Simulation summary

When a Zn atom (bonded to 4 O; 3.69 Å from the defect) at an O vacancy (charge +2; the missing O was bonded to 2 In and 1 Ga; nearest metals In at 2.1 Å, In at 2.5 Å, Ga at 2.6 Å, Ga at 3.2 Å and Zn at 3.6 Å) in reduced-density amorphous InGaZnO4 (ρ = 5.53 g cm⁻³) is calculated with HSE06 on r2SCAN geometries (remark: such values missed their lab check; a learned potential made the glass; includes a lasting rearrangement of the glass), the electric quadrupole interaction constant C_Q(⁶⁷Zn) is 27.7 MHz. When a free-standing (001) film of 6 cation layers cut from tetragonal (P42/nmc) ZrO2 (indexed on a 3.6 × 3.6 × 5.2 Å cell, with 2 HF taken up on each face per 26 Å² cell) is calculated with PBEsol on r2SCAN+rVV10 geometries (remark: not checked against measurements), the polymorph energy of the bulk from which the slab was cut, measured from the monoclinic (P21/c) bulk is 78.7 meV per cation. We ran scalar-relativistic r2SCAN on a free pair of neutral rubidium and rhenium atoms (pair energy minus the sum of the isolated-atom energies, lowest state found) (remark: not checked against measurements) and found that its interatomic potential energy U(r) at r = 0.8 Å is 583.6 eV, its interatomic potential energy U(r) at r = 0.9 Å is 362.4 eV and its interatomic potential energy U(r) at r = 1 Å is 228.5 eV. When α-cristobalite SiO2(101) bearing 4.9 single silanols per nm², after substitution of 4.9 OH per nm² by F (1.63 nm² supercell) is calculated with r2SCAN+rVV10, the N_broken (back bonds, per cell) is 0.0. When the gas-phase EI fragmentation pathway AsH2(OH) + e⁻ → AsH(OH) + H⁺ + 2e⁻ is calculated with B2GP-PLYP-D3(BJ)//ωB97X-D3(BJ) (remark: not checked against measurements), the reaction threshold energy from thermochemistry at 0 K is 16.41 eV. We ran ωB97M-V//ωB97X-D3(BJ) on gaseous Ir(NH2NH)F5 (remark: spin-contaminated; strong spin-orbit coupling is left out) and found that its energy of the quartet relative to the doublet is 40.8 kJ/mol. We ran r2SCAN ΔSCF on r2SCAN+rVV10 geometries on a C atom (bonded to 3 H and C; one of 12 alike) of gaseous tetrakis(tert-butoxo)hafnium (Hf(OtBu)4) (isolated-molecule calculation) (remark: its lab check passed, but lacked some of these elements) and found that its C 1s XPS binding energy on the vacuum scale with single-line experimental calibration is 290.03 eV, its C 1s CLS relative to C coordinated to 4 H in an isolated CH4 molecule is -0.81 eV, its C 1s BE shift, initial-state part (reference: C bonded to 4 H in gas-phase CH4) is 0.08 eV and its final-state relaxation contribution to the C 1s chemical shift from carbon bonded to 4 hydrogen atoms in the free CH4 molecule is -0.89 eV. When a free pair of neutral silicon and copper atoms (pair energy minus the sum of the isolated-atom energies, lowest state found) is calculated with scalar-relativistic r2SCAN (remark: not checked against measurements), the interatomic potential energy U(r) at r = 0.2 Å is 7745.2 eV, the interatomic potential energy U(r) at r = 0.25 Å is 4888.6 eV, the interatomic potential energy U(r) at r = 0.3 Å is 3191.4 eV, the interatomic potential energy U(r) at r = 0.35 Å is 2161.0 eV, the interatomic potential energy U(r) at r = 0.4 Å is 1502.8 eV and the interatomic potential energy U(r) at r = 0.45 Å is 1074.0 eV. When the aqueous cleavage of the In-O bond of [In(OH)3-OSi(OH)3]⁻ (a cluster model of a silicate of In) by H2O2 (keeping its O-O bond) (3 additional explicit H₂O, etchant at 1 mol L⁻¹, path starting with binding of the new group at the metal center) is calculated with ωB97M-V/SMD//B3LYP-D4 (remark: this method missed its lab check; includes the metal's uptake of water; the metal may hold too few waters; forms with a further bridge, which can be much lower, were left out), the relative electronic energy of the product complex (separated reactants set to zero) is -62.7 kJ/mol. When CH2CC adsorbed on Mo(321) is calculated with rev-vdW-DF2, the d(C_ads–Mo_surf), shortest is 2.07 Å, the max. C-C bond length (adsorbate) is 1.43 Å and the internal C-H bond length of the adsorbate is 1.10 Å. We ran HISS on an interstitial N2 molecule in amorphous In-Ga-Zn oxide (In:Ga:Zn = 3:1:2) (EF at the conduction band minimum, N2 gas reservoir, average for sites adjoining voids) (remark: a learned potential made the glass; not checked against measurements; without dispersion) and found that its E_form, charge state 0 is 1.26 eV. We ran r2SCAN+rVV10//rev-vdW-DF2 on BH(ads) on W(110) (remark: the same calculation in rev-vdW-DF2 missed its lab check) and found that its ΔEf [BH3(g)/H2(g) reference] is -2.13 eV. When the reaction Ni(tmeda)Cl2(g) + 2 SiH2Cl2(g) → NiSi(s) + tmeda(g) + SiCl2(g) + 4 HCl(g) (tmeda: tetramethylethylenediamine) is calculated with rev-vdW-DF2 (remark: this method missed its lab check, putting depositions too far uphill), the reaction energy from total electronic energies is 2.42 eV, the reaction Gibbs energy at 200 °C with all gaseous species at partial pressures of 1 bar is 0.11 eV, the reaction Gibbs energy at 300 °C with all gaseous species at partial pressures of 1 bar is -0.33 eV and the reaction Gibbs energy at 400 °C with all gaseous species at partial pressures of 1 bar is -0.76 eV. We ran PBEsol (partly with r2SCAN force constants) + T-matrix and Boltzmann transport on Te on Si's site in diamond cubic Si in Fd-3m (charge +2, no free-carrier scattering, 1e20 defects/cm³) (remark: the same calculation in r2SCAN missed its lab check on dopants that give free carriers) and found that its lattice thermal conductivity κL at 300 K for a boundary mean free path of 20 nm is 11.8 W m-1 K-1, its lattice thermal conductivity κL at 300 K for a boundary mean free path of 100 nm is 21.3 W m-1 K-1 and its lattice thermal conductivity κL at 300 K for a boundary mean free path of 1000 nm is 31.5 W m-1 K-1. When the gas-phase dissociative ionization e⁻ + Zr(NH2)2(NMe2) → Zr(NH2)(NMe2) + NH2⁺ + 2 e⁻ is calculated with ωB97M-V//ωB97X-D3(BJ) (remark: not checked against measurements; a ground state's spin is unsure; spin-contaminated), the reaction threshold energy from thermochemistry at 0 K is 15.59 eV. We ran HISS on interstitial hydrogen in amorphous indium gallium zinc oxide (In:Ga:Zn = 2:2:1) (sample #5 (168 atoms), Fermi level at the CBM, relative to ½H2) (remark: a learned potential made the glass; not checked against measurements; the trap may ionise in a larger cell; includes a lasting rearrangement of the glass) and found that its formation energy at the energetically preferred site for a hydroxyl beside a pair of trapped electrons, net charge -1 is 0.33 eV. We ran scalar-relativistic r2SCAN on an isolated pair of neutral Te and Ba atoms (lowest electronic state found) and found that its HOMO level at 2.4 Å separation is -3.64 eV and its HOMO level at 2.6 Å separation is -3.88 eV. When CH2CHCH2 adsorbed on Ru(0001) is calculated with rev-vdW-DF2 (remark: this method missed its lab check), the ΔEf [CH4(g)/H2(g) reference] is 1.61 eV. We ran r2SCAN with HSE06 band edges + a polaron self-interaction correction on interstitial Mg in monoclinic HfO2 in P21/c (in the growth that favours it most, with chemical potentials relative to the elements of -0.28 eV for Mg) (remark: a lower state may be missing; not checked against measurements) and found that its formation energy at the VBM for charge state +1 is -0.76 eV. We ran CCSD(T)//PBE0-D3(BJ) on the gas-phase reaction SiMe(OMe)3 + HF → SiMeF(OMe)2 + MeOH (remark: not checked against measurements) and found that its enthalpy change of the reaction at 298 K is -41.0 kJ/mol. When dissociative electron attachment to gas-phase SbF producing Sb⁻ and F is calculated with r2SCAN-D4//ωB97X-D3(BJ) (remark: not checked against measurements), the reaction threshold energy from thermochemistry at 0 K is 3.13 eV. When Pca2₁ HfO2 with Ce on 12.5% of cation sites, the dopants filling neighbouring cation planes one after another along b (mechanically free, Hf28Ce4O64 cell, lowest of the unconstrained pathways found for reversing the polarization of 32 formula units) is calculated with LDA (remark: not checked against measurements), the ΔEsw (switching barrier) is 49.6 meV per formula unit. When a C atom (in C2H6NSn; bonded to 3 H and N, and to Ti of the surface) of reacted Sn(NMe2)4 (split into C2H6NSn (on Si and Ti), 2 × C2H6N (on Ti) and C2H6N (on Si)) on pristine C54 TiSi2(001) (adsorbate coverage of 0.64 per nm²) is calculated with r2SCAN ΔSCF on r2SCAN+rVV10 geometries (remark: not checked against measurements; the thin slab distorts; the surface is metastable, as it has a lower form; other products may be lower), the C 1s BE shift vs. C bonded to 3 H and N in Sn(NMe2)4(g) (WF of adsorbate-free surface added) is -1.41 eV, the ΔEB(C 1s), initial-state part (vs. C bound to 3 H and N in gas-phase Sn(NMe2)4, adsorbate-free surface WF added) is 1.19 eV and the final-state (screening) part of the C 1s shift (relative to C bonded to 3 H and N in gaseous Sn(NMe2)4, after adding the adsorbate-free surface's work function) is -2.60 eV. We ran r2SCAN+SOC + Boltzmann transport with a constant mean free path on La3Al in Pm-3m (r2SCAN structure) (remark: the same calculation in r2SCAN missed its lab check; the lattice has imaginary phonons at 295 K in one or more functionals) and found that its 295 K ordinary Hall coeff. (low field, − for electrons, + for holes) is -1.11 ×10⁻¹⁰ m³/C.